Relaxed structures from a DFT study of Si on Ga's site at the Sb core of the 90° Shockley partial in GaSb (F-43m)

They can include metastable forms and reference structures, such as a clean host or a free molecule. Learned potentials proposed many of the starting structures, and made any amorphous part.

The defect in the dipole's cell (Ga287Sb288Si, net moment 1 μB), relaxed in r2SCAN:
576
Lattice="21.2393 -21.3152 0.0118 23.7565 21.3152 -0.032 0 0 17.3492" pbc="T T T"
Sb 22.122 -18.208 0.009
Ga 24.597 -17.309 0.01
Sb 24.49 -14.652 0.008
Sb 16.977 -14.638 0.006
Ga 19.487 -13.749 0.011
Ga 26.956 -13.718 0.003
Sb 11.874 -11.114 0.017
Sb 19.448 -11.087 0.01
Sb 26.921 -11.076 0.002
Ga 21.958 -10.204 0.008
Sb 29.428 -7.563 0
Sb 21.987 -7.544 0.012
Ga 16.982 -6.65 0.002
Ga 24.495 -6.651 0.008
Ga 31.92 -6.707 0.018
Ga 9.305 -6.623 0.015
Sb 31.968 -4.059 0.006
Sb 9.214 -3.959 0.017
Sb 17.104 -3.988 -0.002
Sb 24.611 -3.987 0.013
Ga 4.151 -3.104 0.014
Ga 19.655 -3.11 0.006
Ga 27.127 -3.102 0.004
Sb 20.007 -0.462 0.007
Sb 27.46 -0.424 0.006
Ga 1.235 0.449 0.029
Ga 22.517 0.46 -0.007
Sb 30.414 3.022 -0.007
Sb 22.843 3.106 0.005
Sb 38.354 3.06 -0.006
Sb 15.513 3.234 0.002
Ga 25.364 4.015 0.005
Ga 40.85 4.018 -0.017
Ga 17.991 4.054 0.005
Sb 33.077 6.563 0.012
Sb 18.063 6.686 0.006
Sb 25.493 6.67 0.003
Ga 28.016 7.544 0.006
Ga 35.615 7.499 -0.014
Ga 20.546 7.565 0
Sb 20.573 10.211 0
Sb 28.062 10.207 -0.002
Ga 15.609 11.044 0.022
Ga 23.059 11.109 -0.008
Ga 30.58 11.093 0.008
Sb 23.024 13.764 -0.015
Sb 30.556 13.763 -0.008
Ga 18.057 14.574 -0.019
Ga 25.516 14.654 -0.015
Sb 25.413 17.312 -0.024
Ga 20.409 18.181 -0.021
Sb 3.776 -0.448 0.096
Ga 8.601 0.428 0.077
Ga 33.067 3.853 0.051
Sb 15.587 13.679 0.058
Ga 34.464 -3.272 0.162
Ga 14.947 0.674 0.345
Sb 34.964 -0.687 0.619
Ga 12.658 0.661 1.343
Sb 37.598 -0.65 1.903
Sb 13.229 -3.863 2.003
Sb 11.876 3.153 2.025
Sb 30.627 -11.097 2.146
Ga 13.174 -6.552 2.094
Ga 15.858 -3.047 2.146
Sb 31.043 -0.472 2.101
Ga 42.531 0.474 2.135
Ga 7.031 4.054 2.121
Ga 14.285 4.147 2.136
Ga 9.417 7.591 2.098
Sb 21.66 17.286 2.143
Ga 24.127 18.192 2.143
Sb 18.392 -18.192 2.172
Ga 20.882 -17.293 2.179
Sb 20.755 -14.641 2.176
Sb 28.19 -14.622 2.154
Ga 15.658 -13.797 2.175
Ga 23.248 -13.756 2.174
Sb 15.651 -11.109 2.17
Sb 23.203 -11.1 2.173
Ga 33.127 -10.286 2.161
Ga 10.621 -10.17 2.189
Ga 18.177 -10.21 2.18
Ga 25.692 -10.204 2.174
Sb 33.116 -7.661 2.166
Sb 25.714 -7.551 2.175
Sb 10.635 -7.471 2.177
Sb 18.211 -7.537 2.189
Ga 20.74 -6.66 2.182
Ga 28.208 -6.678 2.166
Sb 5.459 -3.97 2.192
Sb 20.861 -3.997 2.192
Sb 28.294 -4.02 2.176
Ga 38.006 -3.26 2.153
Ga 30.784 -3.159 2.161
Ga 23.386 -3.097 2.181
Ga 7.966 -3.022 2.229
Sb 16.411 -0.431 2.248
Sb 23.684 -0.443 2.181
Ga 18.902 0.444 2.209
Ga 5.087 0.456 2.248
Ga 26.208 0.486 2.176
Sb 4.596 3.1 2.168
Sb 19.143 3.1 2.177
Sb 26.601 3.12 2.178
Ga 36.945 3.859 2.155
Ga 21.636 4.002 2.179
Ga 29.172 3.956 2.193
Sb 29.289 6.631 2.163
Sb 36.883 6.566 2.151
Sb 21.758 6.657 2.171
Sb 14.349 6.758 2.17
Ga 31.837 7.491 2.197
Ga 16.845 7.558 2.176
Ga 24.254 7.564 2.172
Sb 16.855 10.189 2.185
Sb 24.302 10.222 2.165
Sb 31.867 10.189 2.172
Ga 19.33 11.086 2.169
Ga 26.808 11.113 2.164
Sb 19.293 13.732 2.164
Sb 26.789 13.776 2.158
Ga 21.767 14.634 2.156
Ga 29.297 14.68 2.163
Sb 23.788 20.852 2.156
Ga 35.592 -6.818 2.265
Sb 35.567 -4.188 2.348
Sb 34.29 3.007 2.28
Sb 7.678 -0.359 2.415
Ga 33.534 0.447 2.531
Sb 12.67 -0.381 3.874
Ga 12.082 -2.977 4.227
Sb 41.241 -0.465 4.232
Ga 38.669 0.449 4.174
Ga 10.671 4.108 4.223
Sb 22.131 -18.204 4.347
Ga 24.607 -17.305 4.35
Sb 16.972 -14.652 4.339
Sb 24.484 -14.656 4.343
Ga 19.485 -13.762 4.342
Ga 26.961 -13.766 4.338
Sb 19.449 -11.101 4.342
Sb 26.908 -11.12 4.338
Ga 29.39 -10.251 4.322
Ga 14.395 -10.161 4.328
Ga 21.957 -10.217 4.342
Sb 21.989 -7.558 4.344
Sb 29.381 -7.618 4.335
Sb 14.411 -7.467 4.303
Ga 31.877 -6.837 4.326
Ga 24.491 -6.659 4.343
Sb 31.874 -4.214 4.319
Sb 39.22 -4.069 4.346
Sb 24.605 -4.002 4.343
Ga 4.12 -3.118 4.348
Ga 27.108 -3.109 4.343
Sb 27.369 -0.453 4.339
Ga 1.257 0.459 4.327
Ga 29.85 0.46 4.273
Sb 15.432 3.1 4.281
Sb 22.854 3.107 4.348
Sb 38.324 3.092 4.309
Sb 8.205 3.227 4.325
Ga 17.919 3.98 4.34
Ga 40.847 4.004 4.3
Sb 18.033 6.633 4.342
Sb 10.655 6.737 4.252
Sb 25.507 6.679 4.338
Ga 20.52 7.531 4.338
Ga 35.629 7.506 4.331
Ga 13.127 7.601 4.338
Ga 28.035 7.557 4.331
Sb 13.118 10.223 4.342
Sb 20.56 10.182 4.333
Sb 28.088 10.231 4.326
Ga 23.044 11.092 4.335
Ga 30.611 11.14 4.331
Sb 23.014 13.747 4.326
Sb 30.622 13.829 4.324
Ga 18.056 14.598 4.339
Ga 25.504 14.639 4.323
Sb 25.392 17.295 4.314
Ga 20.415 18.199 4.304
Sb 11.882 -11.109 4.351
Ga 16.958 -6.609 4.356
Ga 9.39 -6.502 4.355
Sb 17.045 -3.937 4.368
Sb 9.416 -3.791 4.358
Ga 19.619 -3.087 4.358
Sb 3.763 -0.459 4.351
Sb 19.973 -0.44 4.439
Ga 15.154 0.428 4.398
Ga 22.513 0.458 4.391
Sb 30.429 3.068 4.373
Ga 25.373 4.02 4.351
Sb 33.09 6.591 4.399
Ga 15.62 11.03 4.362
Sb 15.606 13.656 4.395
Ga 34.293 -3.291 4.507
Ga 33.057 3.897 4.456
Ga 8.792 0.66 4.69
Sb 33.785 -0.695 4.996
Ga 11.073 0.651 5.695
Sb 31.16 -0.662 6.275
Sb 37.682 -0.501 6.403
Ga 42.496 0.455 6.413
Sb 11.817 3.141 6.372
Ga 9.428 7.576 6.442
Sb 18.364 -18.205 6.507
Ga 20.861 -17.308 6.513
Sb 20.742 -14.652 6.515
Sb 28.189 -14.612 6.522
Ga 23.239 -13.768 6.515
Ga 15.707 -13.743 6.507
Sb 15.677 -11.073 6.493
Sb 23.192 -11.111 6.514
Sb 30.631 -11.102 6.489
Ga 10.624 -10.169 6.52
Ga 18.199 -10.197 6.509
Ga 25.682 -10.219 6.505
Ga 33.116 -10.243 6.519
Sb 25.699 -7.569 6.512
Sb 33.105 -7.614 6.525
Sb 10.636 -7.473 6.521
Sb 18.232 -7.535 6.506
Ga 20.756 -6.658 6.511
Ga 28.192 -6.708 6.508
Ga 13.171 -6.554 6.494
Sb 28.257 -4.063 6.515
Sb 5.433 -4.006 6.507
Sb 20.88 -4 6.51
Sb 13.218 -3.863 6.484
Ga 30.746 -3.263 6.48
Ga 37.964 -3.167 6.492
Ga 7.927 -3.051 6.506
Ga 23.406 -3.099 6.517
Sb 23.748 -0.451 6.534
Ga 26.254 0.481 6.53
Sb 4.597 3.113 6.509
Sb 19.118 3.09 6.516
Sb 26.611 3.124 6.518
Ga 14.3 4.006 6.466
Ga 21.626 3.989 6.513
Ga 29.162 4.007 6.515
Ga 37.042 3.987 6.515
Ga 7.043 4.068 6.521
Sb 21.752 6.649 6.508
Sb 14.326 6.656 6.488
Sb 29.279 6.67 6.511
Sb 36.953 6.656 6.496
Ga 16.815 7.519 6.509
Ga 31.816 7.547 6.535
Ga 24.254 7.551 6.507
Sb 16.844 10.159 6.525
Sb 24.299 10.209 6.502
Sb 31.86 10.226 6.51
Ga 19.324 11.058 6.5
Ga 26.806 11.093 6.497
Sb 19.301 13.704 6.492
Sb 26.778 13.755 6.49
Ga 21.764 14.642 6.491
Ga 29.283 14.65 6.488
Sb 21.662 17.3 6.478
Ga 24.134 18.205 6.481
Sb 23.806 20.867 6.46
Ga 35.597 -6.803 6.564
Sb 35.568 -4.173 6.616
Ga 15.811 -3.006 6.561
Sb 7.34 -0.436 6.613
Ga 18.668 0.45 6.6
Ga 4.861 0.452 6.557
Sb 34.52 3.06 6.616
Sb 16.067 -0.347 6.748
Ga 35.245 0.483 6.865
Sb 11.074 -0.412 8.204
Ga 38.899 0.43 8.543
Sb 14.448 -7.515 8.64
Sb 39.215 -4.101 8.634
Ga 11.713 -3.004 8.554
Sb 27.554 -0.456 8.623
Sb 41.386 -0.467 8.617
Ga 30.137 0.45 8.596
Sb 30.474 3.093 8.647
Ga 10.685 4.088 8.56
Sb 10.646 6.716 8.61
Ga 20.409 18.183 8.646
Sb 22.122 -18.208 8.684
Ga 24.597 -17.309 8.685
Sb 24.49 -14.652 8.683
Sb 16.976 -14.638 8.681
Ga 19.487 -13.75 8.686
Ga 26.956 -13.718 8.679
Sb 11.884 -11.095 8.692
Sb 19.447 -11.087 8.685
Sb 26.922 -11.076 8.678
Ga 14.409 -10.193 8.667
Ga 21.957 -10.206 8.684
Ga 29.412 -10.205 8.658
Sb 29.429 -7.56 8.676
Sb 21.988 -7.545 8.687
Ga 24.495 -6.655 8.685
Ga 31.92 -6.696 8.694
Ga 9.306 -6.621 8.69
Ga 16.987 -6.645 8.678
Sb 9.215 -3.957 8.693
Sb 17.108 -3.984 8.675
Sb 24.616 -3.994 8.688
Sb 31.965 -4.046 8.692
Ga 4.152 -3.104 8.689
Ga 19.659 -3.107 8.685
Ga 27.128 -3.097 8.686
Sb 20.016 -0.46 8.689
Ga 1.234 0.449 8.705
Ga 22.531 0.456 8.684
Sb 8.268 3.107 8.659
Sb 22.851 3.104 8.683
Sb 38.352 3.061 8.668
Sb 15.512 3.234 8.678
Ga 33.076 3.917 8.728
Ga 25.374 4.012 8.686
Ga 40.848 4.017 8.657
Ga 17.989 4.056 8.682
Sb 33.099 6.608 8.687
Sb 18.063 6.687 8.682
Sb 25.497 6.668 8.68
Ga 28.02 7.548 8.684
Ga 35.631 7.525 8.663
Ga 13.127 7.565 8.651
Ga 20.546 7.567 8.676
Sb 13.119 10.194 8.661
Sb 20.573 10.212 8.676
Sb 28.063 10.21 8.675
Ga 15.61 11.036 8.689
Ga 23.059 11.111 8.668
Ga 30.581 11.096 8.684
Sb 15.588 13.668 8.718
Sb 23.024 13.765 8.662
Sb 30.557 13.765 8.668
Ga 18.055 14.574 8.651
Ga 25.518 14.653 8.661
Sb 25.413 17.311 8.652
Ga 34.469 -3.271 8.83
Sb 3.776 -0.449 8.771
Ga 8.602 0.429 8.753
Ga 14.946 0.675 9.024
Sb 34.992 -0.687 9.276
Ga 12.658 0.662 10.019
Sb 37.608 -0.659 10.574
Sb 13.23 -3.86 10.679
Sb 11.875 3.154 10.7
Sb 18.389 -18.193 10.847
Sb 28.19 -14.62 10.83
Ga 23.248 -13.754 10.849
Sb 15.656 -11.105 10.845
Sb 23.205 -11.098 10.848
Sb 30.625 -11.093 10.824
Ga 33.12 -10.27 10.841
Ga 28.216 -6.662 10.844
Ga 13.176 -6.549 10.769
Ga 38.016 -3.269 10.821
Ga 15.86 -3.045 10.821
Sb 23.748 -0.443 10.848
Ga 26.307 0.46 10.811
Ga 42.518 0.471 10.804
Sb 4.596 3.1 10.843
Sb 26.639 3.108 10.839
Ga 36.939 3.866 10.829
Ga 29.209 3.965 10.847
Ga 7.031 4.056 10.797
Ga 14.283 4.15 10.81
Sb 29.298 6.639 10.841
Sb 36.89 6.573 10.824
Sb 21.76 6.657 10.845
Sb 14.348 6.76 10.844
Ga 9.416 7.594 10.774
Ga 24.257 7.564 10.845
Sb 24.302 10.222 10.841
Sb 31.87 10.198 10.849
Ga 19.328 11.088 10.843
Ga 26.81 11.11 10.843
Sb 19.29 13.734 10.837
Sb 26.789 13.774 10.835
Ga 21.763 14.637 10.83
Ga 29.297 14.68 10.84
Sb 21.655 17.289 10.816
Ga 24.124 18.193 10.817
Sb 23.779 20.852 10.828
Ga 20.879 -17.293 10.854
Sb 20.755 -14.64 10.851
Ga 15.662 -13.792 10.851
Ga 10.625 -10.164 10.865
Ga 18.18 -10.206 10.856
Ga 25.695 -10.199 10.85
Sb 33.106 -7.642 10.853
Sb 10.637 -7.466 10.853
Sb 18.217 -7.533 10.864
Sb 25.722 -7.546 10.851
Ga 35.596 -6.841 10.925
Ga 20.746 -6.656 10.858
Sb 5.458 -3.97 10.868
Sb 20.873 -3.993 10.867
Sb 28.322 -4.006 10.852
Ga 23.401 -3.092 10.856
Ga 30.82 -3.135 10.876
Ga 7.966 -3.022 10.905
Sb 31.129 -0.479 10.857
Sb 16.414 -0.43 10.924
Ga 18.905 0.446 10.887
Ga 5.086 0.456 10.924
Sb 34.296 3.023 10.94
Sb 19.144 3.102 10.852
Ga 21.638 4.002 10.851
Ga 31.843 7.503 10.874
Ga 16.843 7.562 10.851
Sb 16.852 10.193 10.86
Sb 35.588 -4.222 10.993
Sb 7.677 -0.359 11.09
Ga 33.61 0.449 11.202
Sb 12.669 -0.382 12.549
Ga 12.081 -2.977 12.902
Sb 41.234 -0.464 12.907
Ga 38.659 0.446 12.856
Ga 10.671 4.108 12.898
Sb 10.655 6.737 12.926
Sb 22.131 -18.203 13.021
Ga 24.607 -17.303 13.024
Sb 16.972 -14.653 13.014
Sb 24.485 -14.653 13.018
Ga 19.484 -13.762 13.017
Ga 26.962 -13.761 13.013
Sb 11.884 -11.109 13.026
Sb 19.451 -11.1 13.017
Sb 26.912 -11.113 13.014
Ga 14.396 -10.159 13.003
Ga 21.96 -10.214 13.017
Ga 29.393 -10.237 13
Sb 21.996 -7.555 13.019
Sb 29.389 -7.601 13.014
Sb 14.413 -7.466 12.978
Ga 31.879 -6.792 13.023
Ga 24.498 -6.653 13.018
Ga 16.96 -6.608 13.03
Ga 9.389 -6.502 13.031
Sb 31.903 -4.169 13.038
Sb 39.219 -4.071 13.023
Sb 24.622 -3.997 13.017
Sb 17.049 -3.935 13.042
Sb 9.415 -3.792 13.033
Ga 4.116 -3.118 13.023
Ga 19.624 -3.085 13.029
Ga 27.128 -3.1 13.019
Sb 3.759 -0.459 13.024
Sb 27.445 -0.452 13.012
Ga 1.25 0.459 12.999
Ga 22.544 0.454 13.047
Sb 15.432 3.101 12.954
Sb 22.862 3.105 13.015
Sb 30.442 3.057 13.039
Sb 38.317 3.09 12.983
Sb 8.205 3.227 12.999
Ga 17.917 3.984 13.013
Ga 25.385 4.011 13.001
Ga 40.841 4.001 12.976
Sb 18.032 6.637 13.017
Sb 25.511 6.672 13.007
Ga 20.519 7.533 13.011
Ga 28.04 7.547 13.01
Ga 35.631 7.506 13.004
Ga 13.126 7.603 13.011
Sb 13.117 10.226 13.015
Sb 20.557 10.185 13.006
Sb 28.09 10.224 13.006
Ga 15.619 11.032 13.038
Ga 23.043 11.093 13.008
Ga 30.611 11.138 13.009
Sb 23.011 13.749 13
Sb 30.622 13.828 13.001
Ga 18.053 14.597 13.013
Ga 25.501 14.64 12.998
Sb 25.388 17.296 12.988
Ga 20.412 18.199 12.979
Ga 34.358 -3.305 13.148
Sb 19.994 -0.439 13.107
Ga 15.152 0.429 13.07
Ga 29.958 0.423 13.057
Ga 33.058 3.892 13.124
Sb 33.095 6.588 13.071
Sb 15.604 13.657 13.071
Ga 8.791 0.66 13.365
Sb 33.98 -0.724 13.556
Ga 11.073 0.651 14.37
Sb 11.817 3.141 15.046
Sb 31.321 -0.541 15.128
Sb 37.714 -0.503 15.107
Ga 42.492 0.454 15.089
Ga 14.301 4.005 15.139
Ga 9.429 7.577 15.116
Sb 23.802 20.868 15.134
Sb 18.363 -18.205 15.181
Ga 20.861 -17.307 15.188
Sb 20.744 -14.65 15.19
Sb 28.19 -14.612 15.196
Ga 23.241 -13.763 15.19
Ga 15.703 -13.748 15.182
Sb 15.675 -11.076 15.167
Sb 23.197 -11.105 15.189
Sb 30.633 -11.1 15.163
Ga 10.623 -10.174 15.195
Ga 18.197 -10.199 15.183
Ga 25.687 -10.207 15.181
Ga 33.118 -10.244 15.194
Sb 25.711 -7.554 15.188
Sb 33.111 -7.618 15.202
Sb 10.635 -7.477 15.196
Sb 18.232 -7.536 15.18
Ga 35.601 -6.8 15.247
Ga 20.757 -6.658 15.184
Ga 28.205 -6.677 15.186
Ga 13.17 -6.557 15.168
Sb 5.431 -4.006 15.181
Sb 20.882 -4 15.182
Sb 28.299 -4.027 15.19
Sb 13.218 -3.865 15.158
Ga 37.973 -3.168 15.176
Ga 7.925 -3.051 15.18
Ga 23.408 -3.1 15.184
Ga 30.774 -3.137 15.183
Ga 15.811 -3.007 15.233
Sb 23.759 -0.452 15.207
Ga 4.859 0.452 15.229
Ga 26.266 0.487 15.168
Sb 4.597 3.114 15.183
Sb 19.119 3.09 15.186
Sb 26.601 3.127 15.185
Ga 21.628 3.989 15.178
Ga 29.156 3.979 15.169
Ga 37.032 3.976 15.192
Ga 7.043 4.068 15.195
Sb 21.752 6.649 15.179
Sb 29.281 6.648 15.195
Sb 36.949 6.646 15.17
Sb 14.327 6.655 15.159
Ga 16.814 7.523 15.186
Ga 24.254 7.548 15.175
Ga 31.816 7.533 15.208
Sb 16.842 10.164 15.204
Sb 24.298 10.207 15.173
Sb 31.859 10.216 15.187
Ga 19.323 11.059 15.176
Ga 26.805 11.093 15.171
Sb 19.298 13.705 15.168
Sb 26.776 13.755 15.164
Ga 21.762 14.643 15.166
Ga 29.282 14.65 15.162
Sb 21.658 17.301 15.155
Ga 24.13 18.206 15.157
Sb 35.577 -4.173 15.298
Sb 7.338 -0.436 15.287
Ga 18.672 0.45 15.262
Sb 34.514 3.028 15.282
Sb 16.07 -0.347 15.418
Ga 35.265 0.456 15.528
Sb 11.073 -0.413 16.879
Ga 11.713 -3.006 17.227
Si 29.996 0.405 17.244
Ga 38.919 0.435 17.239
Ga 10.685 4.088 17.234
Ga 14.401 -10.204 17.34
Ga 29.412 -10.208 17.331
Sb 14.443 -7.524 17.314
Sb 39.214 -4.101 17.321
Sb 41.399 -0.468 17.303
Sb 8.269 3.107 17.333
Sb 10.647 6.715 17.283
Ga 13.13 7.558 17.324
Sb 13.124 10.186 17.331
